the aqueous-phase reaction in which peroxyacetic acid oxidizes the Ge-Ge bond of the germanium model cluster Ge(OH)<sub>2</sub>F-GeH<sub>3</sub> (3 further explicit waters, etchant at 1 mol/L, a second alternative to the lowest path found, multistep oxidation) was studied in LC-ωPBE-D3(BJ)/SMD//B3LYP-D4 (remark: this method missed its lab check; ωB97M-V's barriers for Ge and SiGe are far above those from measured etch rates), where its Gibbs free energy of activation ΔG‡ at 25 °C for the greatest climb from the reactants or any previously reached minimum equals 137.3 kJ mol⁻¹.